DFT results

Within rev-vdW-DF2, ZnAl2GeO6 (P-3m1) (on the lattice of ZnGa2GeO6) is found to have an elastic constant C44 of 25.64 GPa, a Poisson's ratio (Hill average) of 0.214, a longitudinal speed of sound in a polycrystal of 5.183 km/s, a transverse speed of sound in a polycrystal of 3.127 km/s and an elastic Debye temperature of 458.3 K.

Ba3Zn2Sn4 (#12) (+2% (001) biaxial strain) was studied in BEEF-vdW, where its calculated band gap equals 0.0 eV.

chlorine (#64) (at 1.5 GPa) was studied in r2SCAN+D3(BJ), where its lowest optical phonon at the zone centre (negative if imaginary) equals 58.10 cm⁻¹.

MnFeSi2 (#123) was studied in PBEsol+DMFT, where its largest lasting moment of a d shell in the paramagnet equals 0.321 μB, its largest instantaneous moment of a d shell equals 1.787 μB and its mass enhancement of the quasiparticles equals 1.346.

Within DFT-PBEsol, SnGeSSe (#10) is found to have a volume of 23 Å³/atom.

FeCo3Ag (#63) was studied in PET-OMat-S (machine-learned potential), where its bulk modulus equals 173 GPa.

TiAg2Al (#123) was studied in EAM (force field) (remark: doubtful: it relaxed to a cell whose proportions differ from the given one's by over 8%), where its volume equals 17 Å³/atom.

As measured, unstrained ZnSe (wurtzite, P63mc) has a band gap of 2.83 eV (300 K). wurtzite zinc selenide (uniaxially strained by +1.5% along [11-20]) was studied in DFT (LDA), where its calculated band gap equals 1.0 eV.

In experiments on Ne (solid, Fm-3m) at ambient pressure, the electron mass is 0.5 m_e (from Wannier series of Xe impurity, impurity exciton spectra). Ne (Im-3m) (at 2 GPa) was studied in HSE06+D3, where its mean electron mass equals 0.73 m_e.

Within r2SCAN+rVV10, RhTeBr (#156) is found to have a lattice constant a of 3.740 Å, a lattice constant c of 6.243 Å, a density of 6.816 g/cm³ and a mean distance to the nearest neighbour of 2.604 Å.

Within DFT-PBEsol, CaPb2Te2Se (#71) is found to have an energy of formation of -0.8 eV/atom.

N-Nb2O5 (C2/m) (+3% biaxial strain in the (100) plane) was studied in DFT (r2SCAN), where its hole mass (harmonic mean over directions) equals 8.896 m_e, its energy relative to the unstrained cell equals 20.42 meV/atom and its mean in-plane stress, positive in tension equals 7.620 GPa.

Within DFT-PBEsol, Zn4P2BrCl (#82) is found to have an energy of formation of -0.5 eV/atom.

Within DFT-PBEsol, Ti6ZnGa (Pm-3) (+3% biaxial strain in the (001) plane) is found to have a volume of 16 Å³/atom.

Zr4Co4AlGa (#12) was studied in r2SCAN-L (remark: doubtful: it includes the strain energy of another functional's geometry), where its energy of formation equals -0.4 eV/atom.

Within hybrid DFT (HSE06), CaInSn (#194) (at 1.5 GPa) is found to have a density of states within about 0.2 eV of the Fermi level of 0.255 states/eV per atom.

Hf2ZrNbS8 (P3m1) (+0.8% uniaxial strain along [1-100]) was studied in vdW-DF2, where its calculated band gap equals 0.0 eV.

TaTi2O6 (#149) was studied in hybrid DFT (HSE06), where its net moment equals 0.1 μB/atom.

InGa5P2As4 (Pm) (+1.2% biaxial strain in the (001) plane) was studied in hybrid DFT (HSE06), where its volume equals 23 Å³/atom.

Within hybrid DFT (HSE06), Ni5Cu3 (#65) (remark: doubtful: it relaxed to a cell whose proportions differ from the given one's by over 8%) is found to have an energy of formation of 0.0 eV/atom.

Within B1WC, Rb3PoF (#221) is found to have a volume of 34 Å³/atom.

Within r2SCAN+D3(BJ), SnTeS4 (#1) is found to have an energy relative to the C2/m order of -5.127 meV/atom.

Within rVV10, C18H12Br4 (#2) (+1.2% (001) biaxial strain) (remark: doubtful) is found to have a mean electron mass of 0.71 m_e.

rutile VO2 (P42/mnm) (spins up-down-up-down) was studied in hybrid DFT (HSE06) (remark: doubtful), where its largest spin moment on one atom equals 0.948 μB.